First-principles data

Cr on a lattice site (Cr_Rh) in fcc Rh was studied in PBEsol (remark: this method missed its lab check), where its V_rel equals -2.0 Å3, its dE_f/dε for biaxial strain in the (111) plane, tension positive equals 55 meV/% and its dE_f/dε (uniaxial stress ∥ [100], tensile ε > 0) equals 14 meV/%.
OH-terminated α-quartz SiO₂(0001) (9.7 geminal OH per nm²) after uptake of 1.4 HCl per nm² (A = 1.44 nm² per surface cell) was studied in RPBE//r2SCAN+rVV10, where its vacuum-level shift ΔE_vac from the unmodified surface, with the slab-interior potential as reference equals 0.26 eV.
The reaction [C4H10O3Si]H* + MoO2Cl2 → [C4H10O3Si]MoOCl2(OH)* at a full inhibitor layer of butyltrihydroxysilane (bound by Si(nBu)(OH)3 → SiC4H11O3* + ½ H2; 5.6 per nm²) on TiN(100) (clean surface) (slab cell with a surface area of 1.78 nm²) was studied in rev-vdW-DF2//r2SCAN+rVV10 (remark: not checked against measurements; a higher saddle may lie on the way), where its apparent activation energy relative to the separated reactants equals 2.35 eV and its surface reaction barrier starting from the adsorbed state equals 2.67 eV.
A vacancy of P in zinc-blende InP (space group F-43m) (charge 0, spin 1/2, about D2d symmetry, nucleus: In with 3 P at 2.57 to 2.65 Å, with the most spin, mean of 4 alike) was studied in PBEsol on HSE06 geometries (remark: this charge is never the stable one; a mean over unlike nuclei or directions; the isotropic part lacks core polarization), where its Fermi contact hyperfine parameter a of ¹¹⁵In equals 874 MHz and its ¹¹⁵In dipolar hyperfine coupling T (A∥ = A_iso + 2T) equals 28.9 MHz.
An O atom (bonded to 4 In; 2.96 Å from the defect) at an O vacancy (charge 0; the missing O was bonded to 3 In; nearest metals In at 1.7 Å, In at 2.1 Å, In at 2.3 Å, In at 3.3 Å and In at 4.0 Å) in amorphous In₂O₃ was studied in HSE06 on r2SCAN geometries (remark: such values missed their lab check; a learned potential made the glass; the structure isn't a minimum in HSE06; it may ionize in a larger cell), where its ¹⁷O quadrupolar coupling constant C_Q equals 1.19 MHz.
The reaction Mo(MeCp)(CO)2(NO) → Mo(MeCp)(CO)(NO)* + CO (Mo(MeCp)(CO)2(NO) = dicarbonyl(methylcyclopentadienyl)(nitrosyl)molybdenum) on hydroxylated m-ZrO₂(1̄11) surface (4.5 bridging OH/nm²) (surface cell area 1.33 nm², p = 10 Pa) was studied in transition-state theory on ωB97M-V//r2SCAN+rVV10 (remark: r2SCAN+rVV10 missed its lab check on sticking probabilities; a lower path may exist), where its log10 of the rate constant from the adsorbed state in s⁻¹ at 250 °C equals 5.2.
Within LAK on r2SCAN geometries, a Ga atom (bonded to 4 O; 3.45 Å from the defect) at an O vacancy holding one H (charge -1; as H on metal; the missing O was bonded to 3 Ga; nearest metals Ga at 1.1 Å, Ga at 1.6 Å, Ga at 2.5 Å, Ga at 3.1 Å and Ga at 3.4 Å) in amorphous Ga2O3 (remark: such values missed their lab check; a learned potential made the glass; metals trap two of the electrons, and in HSE06 such forms are almost never as stable as charge +1) is found to have a C_Q(⁷¹Ga) of 26.4 MHz.
the gas-phase dissociative ionization e⁻ + Ir(acac)(CO)2 → Ir(acac)(CO) + CO⁺ + 2 e⁻ (acac: acetylacetonato) was studied in r2SCAN-D4//ωB97X-D3(BJ) (remark: not checked against measurements), where its reaction threshold energy from thermochemistry at 0 K equals 17.06 eV.
Within transition-state theory on optB88-vdW//r2SCAN+rVV10 (no better than guessing on published processes), the initial uptake of GeH4 with no inhibitor on bare Si(100), with buckled dimers (p(2×2)) versus amorphous HfO2 with 6.7 OH per nm² (precursor at 10 Pa) (remark: r2SCAN+rVV10 missed its lab check on sticking probabilities; first steps on ideal surfaces, not a film's selectivity; one patch of a glass that a learned potential made; the limits are for a further step that takes 1 s or no time; this approach missed its lab check on selectivity; uptake on bare Si may be too low) is found to have a lower bound on log10 of the uptake rate on bare silicon relative to HfO₂ at 400 °C of 5.6, a lower bound on log10 of the uptake rate on bare silicon relative to HfO₂ at 500 °C of 5.1, a lower bound on log10 of the uptake rate on bare silicon relative to HfO₂ at 600 °C of 4.1, a log10 uptake rate ratio (bare Si/HfO₂, 400 °C, upper bound) of 10.0, a log10 uptake rate ratio (bare Si/HfO₂, 500 °C, upper bound) of 8.8 and a log10 uptake rate ratio (bare Si/HfO₂, 600 °C, upper bound) of 7.3.
An O atom (neighbours Zn at 1.99 Å (which has 5 O), In at 2.00 Å (5 O), In at 2.05 Å (5 O)) in a-In–Ga–Zn–O with cation ratio In:Ga:Zn = 10:1:1 (non-defective cell, melt-quench realization 2, spectrum broadened by 1 eV, photon energies calibrated using the experimental ZnO peak) was studied in LAK with a full core hole on r2SCAN geometries (remark: such values missed their lab check; a learned potential made the glass), where its oxygen K-edge XAS onset (0.25 Mb cross-section threshold) equals 530.95 eV, its spectral centroid E_c of the oxygen K-edge absorption in the range 528 to 548 eV equals 538.63 eV, its oxygen K-edge absorption peak energy (1st of 5 peaks) equals 532.5 eV, its O K-edge XAS peak position (peak 2 of 5) equals 534.4 eV, its O K-edge XANES peak position (peak 3 of 5) equals 536.2 eV and its oxygen K-edge absorption peak energy (4th of 5 peaks) equals 537.9 eV.
MoCl5 adsorbed on a full inhibitor layer of (dimethylamino)trimethylsilane (bound by SiMe3(NMe2) → SiC5H14N* + ½ H2; 2.0 per nm²) on bare Co(0001) slab (slab cell with a surface area of 1.47 nm²) was studied in transition-state theory on optB88-vdW//r2SCAN+rVV10 (remark: not checked against measurements; the inhibitors move aside, over an unknown barrier; with estimated vibrations), where its Arrhenius activation energy for molecular desorption (400 °C) equals 3.94 eV, its log10 of the molecular desorption rate constant in s⁻¹ at 250 °C equals -20.1, its log10 of the molecular desorption rate constant in s⁻¹ at 400 °C equals -11.6 and its log10 of the molecular desorption rate constant in s⁻¹ at 550 °C equals -6.2.
the gas-phase reaction In(allyl)3 → In(allyl)2 + allyl was studied in a collision-limit estimate on CCSD(T)//PBE0-D3(BJ) (remark: not checked against measurements; the program warned about an electronic state), where its common logarithm of an upper bound on the high-pressure-limit rate constant in s⁻¹ at 200 °C equals -1.5, its common logarithm of an upper bound on the high-pressure-limit rate constant in s⁻¹ at 300 °C equals 2.2 and its common logarithm of an upper bound on the high-pressure-limit rate constant in s⁻¹ at 400 °C equals 4.8.
Within scalar-relativistic r2SCAN, the isolated neutral Ge–Br diatomic system (lowest-energy state found, μ > 0 for Br(δ+) polarity) is found to have a dipole moment at R = 2 Å of 0.42 D.
The reaction PH3(g) → PH2* + H* (dissociative adsorption) at neighbouring atoms of two dimers in one row (bare Ge and bare Ge) on 2×1 reconstruction of the clean Si(001) surface (lateral cell area of 2.36 nm²) was studied in RPBE//r2SCAN+rVV10 (remark: r2SCAN+rVV10 missed its lab check on barriers; a higher saddle may lie on the way; the adsorbed state is at another site; the path was followed in a higher electronic state), where its barrier height referenced to the adsorbed state equals 1.11 eV.
The Cl interstitial (Clᵢ) in Al1 As4 In3 (space group P4̄3m) (chemically ordered alloy) was studied in HSE06, where its nearest-neighbour Cl–Al distance, charge state +1 equals 2.25 Å.
the aqueous equilibrium [TaO(OH)4(H2O)]⁻ + C2H2O4 ⇌ [Ta(C2O4)(OH)4]⁻ + 2 H2O (ligand, in any protonation state: oxalate) was studied in LC-ωPBE-D3(BJ)/SMD//B3LYP-D4 with no outer waters (remark: not checked against measurements, and ωB97M-V/SMD's mean absolute error on binding constants is 8.1 log units), where its logarithm of the equilibrium constant (log_10 K) at 25 °C equals 19.4.
D022 Al₃Ta (space group I4/mmm) (Strukturbericht D0_22) was studied in PBEsol (remark: not checked against measurements), where its Sharvin conductance per unit area through the (001) plane equals 0.148 ×10¹⁵ S/m², its Sharvin conductance per unit area through the (100) plane equals 0.128 ×10¹⁵ S/m², its Sharvin conductance per unit area through the (110) plane equals 0.124 ×10¹⁵ S/m², its Sharvin conductance per unit area through the (101) plane equals 0.137 ×10¹⁵ S/m², its Sharvin conductance per unit area through the (111) plane equals 0.130 ×10¹⁵ S/m² and its average Sharvin conductance per unit area over all plane orientations equals 0.140 ×10¹⁵ S/m².
Within PBE0-D3(BJ)/SMD//B3LYP-D4 with no outer waters, the aqueous conversion of [Al(C2H3O2)3(H2O)3] (octahedral, singlet, ligand bound by 3 carboxyl O) to [Al(C2H3O2)3(H2O)2] (octahedral, singlet, ligand bound by 4 carboxyl O) (balanced by liquid water; ligand, in any protonation state: acetate) (remark: not checked against measurements) is found to have a ΔG° at 25 °C of 6.9 kJ mol⁻¹.
Within HSE06, P42/nmc HfO₂ containing 12.5 cation% La, 6.25 cation% Ge and compensating vacancies on 3.12% of O sites (unstressed, disorder represented by a single Hf₂₆La₄Ge₂O₆₂ quasirandom cell) (remark: not checked against measurements; the tetragonal cell is distorted, and is tetragonal only on average) is found to have a calculated E_g (counting any defect levels) of 5.77 eV.
Within HSE06, W on Al's site in Al7BN8 (space group Cm) (an ordered alloy, on the 4b site with 4 N neighbours at a mean 1.90 Å) (remark: the carriers may be the host's own; a charge may not be stable) is found to have a lower limit of the stable charge states of -2 e.
An In atom (bonded to 5 O; to 6 O without the defect; 2.45 Å from the defect) at an O vacancy (charge +2; the missing O was bonded to 3 In and 1 Ga; nearest metals Ga at 2.2 Å, In at 2.3 Å, In at 2.4 Å, In at 2.5 Å and Zn at 3.2 Å) in a-In–Ga–Zn–O with cation ratio In:Ga:Zn = 3:1:2 was studied in LAK on r2SCAN geometries (remark: such values missed their lab check, which had only other elements; a learned potential made the glass), where its indium-115 quadrupolar coupling C_Q equals 160 MHz.
Within r2SCAN+rVV10//rev-vdW-DF2, Pt(CH3C(O)CHC(CH2)O) adsorbed on Pt(111) (remark: the same calculation in rev-vdW-DF2 missed its lab check) is found to have a formation energy referenced to solid Pt and gas-phase CH₄, H₂O and H₂ of 5.98 eV.
W at the Si position (W_Si) in Ge1 Si3 (space group P4̄m2) (ordered alloy, 1c site with 4 Si nearest neighbors at an average distance of 2.36 Å) was studied in r2SCAN with HSE06 band edges (remark: spin-orbit coupling matters here, and is left out; less sure for a partly filled d or f shell; a charge may not be stable; this method missed its lab check), where its E(-1/0) - E_VBM equals 0.83 eV and its E_CBM - E(-1/0) equals 0.09 eV.
Within r2SCAN ΔSCF on r2SCAN+rVV10 geometries, a C atom (bonded to 2 H, N and C; one of 2 alike) of intact adsorbed SiMe3(NEt2) on Ru(0001)-p(2×2)-O (θ = 1/4, hcp sites) (coverage = 0.99/nm2) (remark: not checked against measurements) is found to have a core-level C 1s binding-energy shift (relative to C bonded to 2 H, N and C in gaseous SiMe3(NEt2), after adding the adsorbate-free surface's work function) of -0.61 eV, an initial-state part of the C 1s shift (relative to C bonded to 2 H, N and C in gaseous SiMe3(NEt2), after adding the adsorbate-free surface's work function) of 1.15 eV and a final-state (screening) part of the C 1s shift (relative to C bonded to 2 H, N and C in gaseous SiMe3(NEt2), after adding the adsorbate-free surface's work function) of -1.76 eV.